Calculated properties

- gaseous RhI(CO)3⁻, doublet, anion of: tricarbonyliodorhodium: ωB97X-D3(BJ) maximum C-Rh-I angle 146 degrees